DFT results

F on O's site in amorphous In-Ga-Zn oxide (In:Ga:Zn = 1:2:1) (charge +1, as a fluoride ion, with F bonded to Zn at 2.00 Å, Zn at 2.04 Å, Zn at 2.13 Å) was studied in r2SCAN (remark: a learned potential made the glass), where its maximum harmonic wavenumber ν̃_max of the defect atoms, host held fixed equals 357 cm-1 and its Bader charge q_Bader of that F equals -0.79 e. one F atom replacing one O atom in amorphous In-Ga-Zn oxide (In:Ga:Zn atomic ratio 3:2:1) (charge +1, as a fluoride ion, with F bonded to In at 2.19 Å, Ga at 2.25 Å, In at 2.35 Å, In at 2.45 Å) was studied in r2SCAN (remark: a learned potential made the glass), where its maximum harmonic wavenumber ν̃_max of the defect atoms, host held fixed equals 333 cm-1 and its Bader charge q_Bader of that F equals -0.81 e. Within r2SCAN, one N atom replacing one O atom in amorphous In-Ga-Zn oxide (In:Ga:Zn atomic ratio 2:2:1) (charge -1, as a nitride ion, with N bonded to Ga at 1.92 Å, Zn at 2.01 Å, In at 2.05 Å, In at 2.13 Å) (remark: a learned potential made the glass) is found to have a maximum harmonic wavenumber ν̃_max of the defect atoms, host held fixed of 701 cm-1 and a Bader charge q_Bader of that N of -1.54 e. low-density amorphous InGaZnO4 (5.24 g/cm³) with one O atom replaced by N (charge -1, as a nitride ion, with N bonded to Ga at 1.91 Å, Ga at 1.93 Å, Zn at 2.03 Å, In at 2.34 Å) was studied in r2SCAN (remark: a learned potential made the glass), where its maximum harmonic wavenumber ν̃_max of the defect atoms, host held fixed equals 688 cm-1 and its Bader charge q_Bader of that N equals -1.57 e. interstitial fluorine in amorphous indium gallium zinc oxide (In:Ga:Zn = 1:1:4) (charge -1, as a fluoride ion, with F bonded to Zn at 2.07 Å, In at 2.16 Å, Zn at 2.48 Å) was studied in r2SCAN (remark: a learned potential made the glass), where its maximum harmonic wavenumber ν̃_max of the defect atoms, host held fixed equals 355 cm-1 and its Bader charge q_Bader of that F equals -0.80 e. Within r2SCAN, one added water molecule (whole or as two hydroxyls) in amorphous In-Zn oxide (In:Zn = 2:1) (charge 0, as two hydroxyls, with O bonded to In at 2.19 Å, In at 2.22 Å, In at 2.29 Å, and O bonded to In at 2.14 Å, In at 2.22 Å, In at 2.50 Å) (remark: a learned potential made the glass) is found to have a maximum harmonic wavenumber ν̃_max of the defect atoms, host held fixed of 3592 cm-1 and a mean Bader atomic charge QB of the specified O atoms of -1.29 e. interstitial O in amorphous In-Zn oxide (In:Zn = 1:5) (charge -2, as an oxide ion, with O bonded to Zn at 1.96 Å, In at 2.13 Å, In at 2.15 Å, Zn at 2.25 Å) was studied in r2SCAN (remark: a learned potential made the glass), where its maximum harmonic wavenumber ν̃_max of the defect atoms, host held fixed equals 517 cm-1 and its Bader charge q_Bader of that O equals -1.28 e. Within r2SCAN, interstitial oxygen in amorphous indium gallium zinc oxide (In:Ga:Zn = 1:3:6) (charge -2, as an oxide ion, with O bonded to Ga at 1.84 Å, Zn at 1.98 Å, Ga at 2.00 Å, Zn at 2.48 Å) (remark: a learned potential made the glass) is found to have a maximum harmonic wavenumber ν̃_max of the defect atoms, host held fixed of 611 cm-1 and a Bader charge q_Bader of that O of -1.32 e. Within r2SCAN, chlorine incorporated in place of oxygen in an amorphous In-Ga-O network (In-to-Ga ratio of 2 to 1) (charge +1, as a chloride ion, with Cl bonded to Ga at 2.25 Å, Ga at 2.30 Å) (remark: a learned potential made the glass) is found to have a maximum harmonic wavenumber ν̃_max of the defect atoms, host held fixed of 314 cm-1 and a Bader charge q_Bader of that Cl of -0.61 e. one N atom replacing one O atom in amorphous In-Ga-Zn oxide (In:Ga:Zn atomic ratio 2:1:1) (charge -1, as a nitride ion, with N bonded to Ga at 1.84 Å, Ga at 1.85 Å, Ga at 1.88 Å, Zn at 2.04 Å) was studied in r2SCAN (remark: a learned potential made the glass), where its maximum harmonic wavenumber ν̃_max of the defect atoms, host held fixed equals 812 cm-1 and its Bader charge q_Bader of that N equals -1.64 e. interstitial O in amorphous In-Ga oxide (In:Ga = 3:1) (charge -2, as an oxide ion, with O bonded to In at 2.11 Å, In at 2.15 Å, In at 2.22 Å, In at 2.51 Å) was studied in r2SCAN (remark: a learned potential made the glass), where its maximum harmonic wavenumber ν̃_max of the defect atoms, host held fixed equals 513 cm-1 and its Bader charge q_Bader of that O equals -1.28 e. Within r2SCAN, one added water molecule (whole or as two hydroxyls) in amorphous In-Zn oxide (In:Zn = 1:3) (charge 0, as two hydroxyls, with O bonded to Zn at 1.95 Å, In at 2.12 Å, and O bonded to Zn at 1.94 Å, Zn at 2.03 Å, In at 2.24 Å) (remark: a learned potential made the glass) is found to have a maximum harmonic wavenumber ν̃_max of the defect atoms, host held fixed of 3173 cm-1 and a mean Bader atomic charge QB of the specified O atoms of -1.30 e. nitrogen incorporated in place of oxygen in an amorphous In-Ga-O network (In-to-Ga ratio of 1 to 1) (charge -1, as a nitride ion, with N bonded to Ga at 1.87 Å, Ga at 1.89 Å, Ga at 2.00 Å, In at 2.11 Å) was studied in r2SCAN (remark: a learned potential made the glass), where its maximum harmonic wavenumber ν̃_max of the defect atoms, host held fixed equals 813 cm-1 and its Bader charge q_Bader of that N equals -1.64 e. interstitial fluorine in amorphous indium gallium zinc oxide (In:Ga:Zn = 5:1:6) (charge -1, as a fluoride ion, with F bonded to Zn at 2.20 Å, In at 2.21 Å, In at 2.26 Å) was studied in r2SCAN (remark: a learned potential made the glass), where its maximum harmonic wavenumber ν̃_max of the defect atoms, host held fixed equals 347 cm-1 and its Bader charge q_Bader of that F equals -0.80 e. F on O's site in amorphous In-Ga-Zn oxide (In:Ga:Zn = 4:1:1) (charge +1, as a fluoride ion, with F bonded to In at 2.18 Å, In at 2.18 Å, In at 2.20 Å) was studied in r2SCAN (remark: a learned potential made the glass), where its maximum harmonic wavenumber ν̃_max of the defect atoms, host held fixed equals 410 cm-1 and its Bader charge q_Bader of that F equals -0.79 e. Within r2SCAN, chlorine incorporated in place of oxygen in an amorphous Ga-Zn-O network (Ga-to-Zn ratio of 1 to 2) (charge -1, as a chloride ion, with two electrons trapped near it, with Cl bonded to Zn at 2.22 Å, Zn at 2.62 Å, Zn at 2.76 Å) (remark: a learned potential made the glass) is found to have a maximum harmonic wavenumber ν̃_max of the defect atoms, host held fixed of 272 cm-1 and a Bader charge q_Bader of that Cl of -0.65 e. Within r2SCAN, interstitial oxygen in amorphous indium gallium zinc oxide (In:Ga:Zn = 1:4:1) (charge -2, as an oxide ion, with O bonded to Ga at 1.85 Å, Ga at 2.00 Å, Zn at 2.15 Å, In at 2.59 Å) (remark: a learned potential made the glass) is found to have a maximum harmonic wavenumber ν̃_max of the defect atoms, host held fixed of 598 cm-1 and a Bader charge q_Bader of that O of -1.33 e. chlorine incorporated in place of oxygen in an amorphous In-Ga-O network (In-to-Ga ratio of 1 to 2) (charge +1, as a chloride ion, with Cl bonded to Ga at 2.45 Å, In at 2.60 Å, Ga at 2.63 Å) was studied in r2SCAN (remark: a learned potential made the glass), where its maximum harmonic wavenumber ν̃_max of the defect atoms, host held fixed equals 272 cm-1 and its Bader charge q_Bader of that Cl equals -0.67 e. chlorine incorporated in place of oxygen in an amorphous In-Ga-O network (In-to-Ga ratio of 1 to 5) (charge -1, as a chloride ion, with two electrons trapped near it, with Cl bonded to Ga at 2.47 Å, In at 2.52 Å) was studied in r2SCAN (remark: a learned potential made the glass; in a larger cell the conduction band may take its electrons), where its maximum harmonic wavenumber ν̃_max of the defect atoms, host held fixed equals 243 cm-1 and its Bader charge q_Bader of that Cl equals -0.65 e. Within r2SCAN, interstitial fluorine in amorphous indium gallium zinc oxide (In:Ga:Zn = 2:3:1) (charge -1, as a fluoride ion, with F bonded to In at 2.22 Å, In at 2.29 Å) (remark: a learned potential made the glass) is found to have a maximum harmonic wavenumber ν̃_max of the defect atoms, host held fixed of 322 cm-1 and a Bader charge q_Bader of that F of -0.82 e. Within r2SCAN, one F atom replacing one O atom in amorphous In-Ga-Zn oxide (In:Ga:Zn atomic ratio 4:2:3) (charge -1, as a fluoride ion, with two electrons trapped near it, with F bonded to Ga at 2.01 Å, In at 2.30 Å, In at 2.32 Å) (remark: a learned potential made the glass; in a larger cell the conduction band may take its electrons) is found to have a maximum harmonic wavenumber ν̃_max of the defect atoms, host held fixed of 363 cm-1 and a Bader charge q_Bader of that F of -0.81 e. O at an interstitial site in amorphous In-Zn oxide (In:Zn = 1:2 at. ratio) (charge -2, as an oxide ion, with O bonded to Zn at 1.90 Å, Zn at 2.03 Å, In at 2.15 Å, In at 2.23 Å) was studied in r2SCAN (remark: a learned potential made the glass), where its maximum harmonic wavenumber ν̃_max of the defect atoms, host held fixed equals 572 cm-1 and its Bader charge q_Bader of that O equals -1.26 e. Within r2SCAN, O at an interstitial site in amorphous Ga-Zn oxide (Ga:Zn = 1:5 at. ratio) (charge -2, as an oxide ion, with O bonded to Ga at 1.79 Å, Zn at 1.91 Å, Zn at 2.02 Å) (remark: a learned potential made the glass) is found to have a maximum harmonic wavenumber ν̃_max of the defect atoms, host held fixed of 676 cm-1 and a Bader charge q_Bader of that O of -1.30 e. N on O's site in amorphous Ga-Zn oxide (Ga:Zn = 5:1) (charge -1, as a nitride ion, with N bonded to Ga at 1.84 Å, Ga at 1.87 Å, Zn at 1.95 Å, Ga at 2.03 Å) was studied in r2SCAN (remark: a learned potential made the glass), where its maximum harmonic wavenumber ν̃_max of the defect atoms, host held fixed equals 747 cm-1 and its Bader charge q_Bader of that N equals -1.63 e. Within r2SCAN, one Cl atom replacing one O atom in amorphous In-Ga-Zn oxide (In:Ga:Zn atomic ratio 3:1:1) (charge +1, as a chloride ion, with Cl bonded to In at 2.50 Å, Zn at 2.59 Å, In at 2.62 Å, Zn at 2.74 Å, In at 2.77 Å) (remark: a learned potential made the glass) is found to have a maximum harmonic wavenumber ν̃_max of the defect atoms, host held fixed of 284 cm-1 and a Bader charge q_Bader of that Cl of -0.64 e.